DFT-r2SCAN gives Cu replacing Ni at the coincidence interface joining the Si-terminated (111) face of NiSi2 to the Ti-terminated (111) face of TiN (solute occupying an Ni site 1.7 Å from the interface plane, one per 0.88 nm², surface cells matched 7:12, rotated by 10.9°, TiN strained -2.8% and -2.8%) (remark: not checked against measurements; an idealized interface, with no sites tried inside the TiN) an energy change on moving the solute from a substitutional site in bulk NiSi2 to the segregation site of -0.42 eV.
DFT-r2SCAN gives B_Si at the coincidence-site-lattice interface between Si-terminated NiSi2(111) and O-terminated α-quartz SiO2(0001) (substituting for Si 0.2 Å from the interface plane, towards the SiO2, one solute atom per 0.88 nm², matched at 7:4 surface cells, rotated by 19.1°, SiO2 strained by 2.4% and 2.4%) (remark: not checked against measurements; an idealized interface, with no sites tried inside the SiO2; the partner has distorted) an energy change on moving the solute from a substitutional site in bulk NiSi2 to the segregation site of -0.81 eV.